Calculated properties

Calculations on InSn2 (I4/mmm) with WC yield a density of states within about 0.2 eV of the Fermi level of 0.519 states/eV per atom.

With r2SCAN meta-GGA, we obtain for Ca4AuSnN2 (Amm2) a density of states within about 0.2 eV of the Fermi level of 0.227 states/eV per atom.

Calculations on Hf3P(110) (I-4) (15.0 Å slab) with HSE06 hybrid DFT yield a density of states within about 0.2 eV of the Fermi level of 0.515 states/eV per atom.

With DFT-LDA, we obtain for Co2BiO6 (P-31m) a density of states within about 0.2 eV of the Fermi level of 0.666 states/eV per atom, a spin polarisation near the Fermi level of -46.25 % and a largest spin moment on one atom of 0.496 μB.

With vdW-DF-cx, we obtain for the (11-20) surface of Ru3Ir (P-6m2) (6.7 Å film) a density of states within about 0.2 eV of the Fermi level of 1.302 states/eV per atom.

Calculations on Hf2TaRu(110) (P4/mmm) (6.8 Å slab) with MS1 yield a density of states within about 0.2 eV of the Fermi level of 0.945 states/eV per atom.

With vdW-DF3-opt1, we obtain for a (001) film of Pd2Al (about 15 Å thick, with Pt for the outermost Pd) (remark: doubtful) a density of states within about 0.2 eV of the Fermi level of 0.286 states/eV per atom.

With DFT (PBEsol), we obtain for YZn4Ga2 (Cmmm) a density of states within about 0.2 eV of the Fermi level of 0.285 states/eV per atom.

With rMS-RPBEl, we obtain for a (110) slab of ScPtSn (roughly 9 angstroms thick) a density of states within about 0.2 eV of the Fermi level of 0.708 states/eV per atom.

With DFT (PBEsol), we obtain for the (100) surface of V5Cr (Cmmm) (6.2 Å film) a density of states within about 0.2 eV of the Fermi level of 1.523 states/eV per atom.

With HSE06 hybrid DFT, we obtain for Ta5Co(100) (C2/m) (9.6 Å slab) (remark: doubtful: the cells may be in different spin or electronic states, so their differences needn't come from the stated change) a density of states within about 0.2 eV of the Fermi level of 0.586 states/eV per atom.

Calculations on a (100) slab of SrAu4ZnIn (thickness ≈ 7 Å, Ag substituted for the outermost Au) with HISS yield a density of states within about 0.2 eV of the Fermi level of 0.290 states/eV per atom.

With HSE06 hybrid DFT, we obtain for a (100) film of Hf5C4N (about 11 Å thick ({310} on the underlying cubic axes)) a density of states within about 0.2 eV of the Fermi level of 0.098 states/eV per atom.

With r2SCAN+D3(BJ)-ATM, we obtain for Mg5Bi (R32) a density of states within about 0.2 eV of the Fermi level of 0.454 states/eV per atom.

Calculations on Sc3S2(0001) (R-3c) (5.8 Å slab) with mBEEF yield a density of states within about 0.2 eV of the Fermi level of 1.039 states/eV per atom.

Calculations on ScRhSi3 (Cmmm) with HSE12s yield a density of states within about 0.2 eV of the Fermi level of 0.306 states/eV per atom.